Simulation summary

bare (0001) face of ruthenium, reaction Ru(dmbd)(CO)3 → Ru(dmbd)(CO)2* + CO* (Ru(dmbd)(CO)3 = tricarbonyl(2,3-dimethylbutadiene)ruthenium) at a full inhibitor layer of acetic acid (bound by AcOH → C2H3O2* + ½ H2; 7.6 per nm²), 1.57 nm² surface unit cell, gas-phase pressure of 10 Pa; transition-state theory on r2SCAN+rVV10 (remark: not checked against measurements; a surface atom is drawn up, over an unknown barrier; from a constrained structure, not a true saddle; other bonds change too; the final products' energy is unknown; the inhibitors move aside, over an unknown barrier; the top may be a constrained point on the way into the layer; with estimated vibrations); log10 of the net rate per site in s⁻¹, ignoring competing reactions (150 °C) -63.8; log10 of the net rate per site in s⁻¹, ignoring competing reactions (250 °C) -52.1; log10 of the net rate per site in s⁻¹, ignoring competing reactions (350 °C) -44.2
Si(100)-p(2×2) (bare surface, buckled dimers), reaction SiH3Cl → SiH3* + Cl*, 1.18 nm² surface unit cell, gas-phase pressure of 10 Pa; transition-state theory on optB88-vdW//r2SCAN+rVV10 (remark: r2SCAN+rVV10 missed its lab check on sticking probabilities; a lower path may exist; with estimated vibrations); log10 of the net rate per site in s⁻¹, ignoring competing reactions (150 °C) 3.4; log10 of the net rate per site in s⁻¹, ignoring competing reactions (250 °C) 2.9; log10 of the net rate per site in s⁻¹, ignoring competing reactions (350 °C) 2.6; log10 of the net rate per site in s⁻¹, ignoring competing reactions (450 °C) 2.3
bare (110) face of molybdenum, reaction MoCl5 → MoCl5* (between the inhibitors) at a full inhibitor layer of 1-octanethiol (bound by OctSH → C8H17S* + ½ H2; 5.9 per nm²), less one molecule per cell,, 1.54 nm² surface unit cell, gas-phase pressure of 10 Pa; transition-state theory on optB88-vdW//r2SCAN+rVV10 (remark: not checked against measurements; each molecule is taken to wait as the bound ion; from a constrained structure, not a true saddle; its electronic state is in doubt; the adsorbed precursor is ionized, so this holds only at about one per cell; the inhibitors move aside, over an unknown barrier; the reference layer relaxed to a lower form; the top may be a constrained point on the way into the layer; with estimated vibrations); log10 of the net rate per site in s⁻¹, ignoring competing reactions (250 °C) 0.4; log10 of the net rate per site in s⁻¹, ignoring competing reactions (400 °C) 0.3; log10 of the net rate per site in s⁻¹, ignoring competing reactions (550 °C) 0.1
bare (110) face of tungsten, reaction [C6H13S]* + MoCl5 → Cl* + [C6H13S]MoCl4 at a full inhibitor layer of hexanethiol (bound by HexSH → C6H13S* + ½ H2; 6.1 per nm²), less one molecule per cell,, 1.48 nm² surface unit cell, gas-phase pressure of 10 Pa; transition-state theory on rev-vdW-DF2//r2SCAN+rVV10 (remark: not checked against measurements; each molecule is taken to wait as the bound ion; from a constrained structure, not a true saddle; the adsorbed precursor is ionized, so this holds only at about one per cell; the reference layer relaxed to a lower form; the top may be a constrained point on the way into the layer; with estimated vibrations); log10 of the net rate per site in s⁻¹, ignoring competing reactions (250 °C) -22.0; log10 of the net rate per site in s⁻¹, ignoring competing reactions (400 °C) -12.5; log10 of the net rate per site in s⁻¹, ignoring competing reactions (550 °C) -6.4
amorphous Si3N4 with surface densities of 4.3 NH2 and 4.3 NH per nm², reaction [C6H4S]H* + RuO4 → [C6H4S]ORuO2(OH)* at a full inhibitor layer of benzenethiol (bound by PhSH + NH2* → C6H5S* + NH3; 3.4 per nm²), less one molecule per cell,, 1.16 nm² surface unit cell, gas-phase pressure of 10 Pa; transition-state theory on rev-vdW-DF2//r2SCAN+rVV10 (remark: not checked against measurements; from a constrained structure, not a true saddle; its edge-sharing tetrahedra may be unusually reactive; one patch of a glass that a learned potential made; the slab has a lower form; the true top may be higher; with estimated vibrations); log10 of the net rate per site in s⁻¹, ignoring competing reactions (150 °C) -4.9; log10 of the net rate per site in s⁻¹, ignoring competing reactions (250 °C) -4.0; log10 of the net rate per site in s⁻¹, ignoring competing reactions (350 °C) -3.9
OH-terminated amorphous SiO2 (4.1 OH nm⁻²), reaction O-[C4H12NSi]* + HfCp2Cl2 → O-Hf(C5H5)2Cl* + [C4H12NSi]Cl (HfCp2Cl2 = dichlorobis(cyclopentadienyl)hafnium) at a full inhibitor layer of bis(dimethylamino)dimethylsilane (bound by SiMe2(NMe2)2 + H* → SiC4H12N* + C2H7N; 2.1 per nm²), 1.45 nm² surface unit cell, gas-phase pressure of 10 Pa; transition-state theory on rev-vdW-DF2//r2SCAN+rVV10 (remark: not checked against measurements; a higher saddle may lie on the way; one patch of a glass that a learned potential made; the slab has a lower form; with estimated vibrations); log10 of the net rate per site in s⁻¹, ignoring competing reactions (150 °C) -31.5; log10 of the net rate per site in s⁻¹, ignoring competing reactions (250 °C) -26.1; log10 of the net rate per site in s⁻¹, ignoring competing reactions (350 °C) -22.4
amorphous WO3 surface bearing 4.1 OH groups per square nanometer, a model of the native oxide on W metal, reaction O-H* + HfCl4 → O-HfCl3* + HCl, 1.46 nm² surface unit cell, gas-phase pressure of 10 Pa; transition-state theory on HSE06-D3(BJ)//r2SCAN+rVV10 (remark: r2SCAN+rVV10 missed its lab check on sticking probabilities; one patch of a glass that a learned potential made); log10 of the net rate per site in s⁻¹, ignoring competing reactions (150 °C) 4.2; log10 of the net rate per site in s⁻¹, ignoring competing reactions (250 °C) 4.1; log10 of the net rate per site in s⁻¹, ignoring competing reactions (350 °C) 4.1; log10 of the net rate per site in s⁻¹, ignoring competing reactions (450 °C) 4.0
bare (111) face of copper, reaction Ru(tmm)(CO)3 → Ru(tmm)(CO)2* + CO* (Ru(tmm)(CO)3 = tricarbonyl(trimethylenemethane)ruthenium) at a full inhibitor layer of acetylacetone (enol) (bound by Hacac → C5H7O2* + ½ H2; 2.7 per nm²), less one molecule per cell,, 1.48 nm² surface unit cell, gas-phase pressure of 10 Pa; transition-state theory on optB88-vdW//r2SCAN+rVV10 (remark: not checked against measurements; an unconfirmed saddle; the inhibitors move aside, over an unknown barrier; the product can fall back, so it assumes a further step that takes 1 s; with estimated vibrations); log10 of the net rate per site in s⁻¹, ignoring competing reactions (150 °C) -0.9; log10 of the net rate per site in s⁻¹, ignoring competing reactions (250 °C) -3.2; log10 of the net rate per site in s⁻¹, ignoring competing reactions (350 °C) -4.8
OH-terminated amorphous HfO2 (6.7 OH nm⁻²), reaction [C4H9S]* + HfI4 → I* + [C4H9S]HfI3 at a full inhibitor layer of butanethiol (bound by BuSH + OH* → C4H9S* + H2O; 3.3 per nm²), less one molecule per cell,, 1.19 nm² surface unit cell, gas-phase pressure of 10 Pa; transition-state theory on r2SCAN+rVV10 (remark: not checked against measurements; from a constrained structure, not a true saddle; in the adsorbed product the ligand only bridges to the surface; one patch of a glass that a learned potential made; with estimated vibrations); log10 of the net rate per site in s⁻¹, ignoring competing reactions (150 °C) -0.2; log10 of the net rate per site in s⁻¹, ignoring competing reactions (250 °C) 3.4; log10 of the net rate per site in s⁻¹, ignoring competing reactions (350 °C) 3.8
bare Co(0001), reaction [C5H7O2]* + CoCp2 → C5H5* + [C5H7O2]Co(C5H5)* (CoCp2 = bis(cyclopentadienyl)cobalt) at a full inhibitor layer of acetylacetone (enol) (bound by Hacac → C5H7O2* + ½ H2; 2.7 per nm²), 1.47 nm² cell, gas at 10 Pa; transition-state theory on optB88-vdW//r2SCAN+rVV10 (remark: not checked against measurements; a structure isn't fully relaxed; from a constrained structure, not a true saddle; the final products' energy is unknown; with estimated vibrations); log10 of the net rate per site in s⁻¹, ignoring competing reactions (150 °C) -35.2; log10 of the net rate per site in s⁻¹, ignoring competing reactions (250 °C) -28.7; log10 of the net rate per site in s⁻¹, ignoring competing reactions (350 °C) -24.3
OH-terminated amorphous TiO2 (4.1 OH nm⁻²), reaction O-[C6H11]* + Ru(EtCp)2 → O-Ru(EtCp)* + [C6H11]EtCp (Ru(EtCp)2 = bis(ethylcyclopentadienyl)ruthenium) at a full inhibitor layer of 3-hexyne (bound by hexyne + H* → C6H11*; 2.7 per nm²), 1.46 nm² surface unit cell, gas-phase pressure of 10 Pa; transition-state theory on rev-vdW-DF2//r2SCAN+rVV10 (remark: not checked against measurements; a higher saddle may lie on the way; an unconfirmed saddle; one patch of a glass that a learned potential made; the separated products may be too high; with estimated vibrations); log10 of the net rate per site in s⁻¹, ignoring competing reactions (150 °C) -32.2; log10 of the net rate per site in s⁻¹, ignoring competing reactions (250 °C) -26.4; log10 of the net rate per site in s⁻¹, ignoring competing reactions (350 °C) -22.4
OH-terminated amorphous Al2O3 (7.2 OH nm⁻²), reaction [C6H6N]* + Mo(cht)(CO)3 → [C6H6N]Mo(cht)(CO)2* + CO (Mo(cht)(CO)3 = tricarbonyl(cycloheptatriene)molybdenum) at a full inhibitor layer of aniline (bound by aniline + OH* → C6H6N* + H2O; 4.5 per nm²), 1.11 nm² surface unit cell, gas-phase pressure of 10 Pa; transition-state theory on HSE06-D3(BJ)//r2SCAN+rVV10 (remark: not checked against measurements; from a constrained structure, not a true saddle; one patch of a glass that a learned potential made; the final products' energy is unknown; the slab has a lower form; with estimated vibrations); log10 of the net rate per site in s⁻¹, ignoring competing reactions (150 °C) -66.6; log10 of the net rate per site in s⁻¹, ignoring competing reactions (250 °C) -54.3; log10 of the net rate per site in s⁻¹, ignoring competing reactions (350 °C) -45.9